At the r2SCAN+rVV10 level, Sr2GaSbSe5 in Cmc21 shows a formation energy per atom of -1.35 eV/atom.
According to r²SCAN, VMnRuZn in F-43m has a formation energy per atom of -0.23 eV/atom.